Simulation summary

## thallium(III) fluoride(010) surface (Pnma), d_slab = 10.6 Å
HSEsol results
theoretical Eg (direct): 3.431 eV

## AgNaC2 (P4/mmm)
PBEsol+D3 results
theoretical Eg (direct): 1.858 eV

## AuTlBr4 (C2/m), sheet, 2 layers
DFT-HSE06 results
theoretical Eg (direct): 1.871 eV

## AlYCO(11-20) surface (P6_3mc), d_slab = 3.4 Å
DFT-HSE06 results
theoretical Eg (direct): 2.293 eV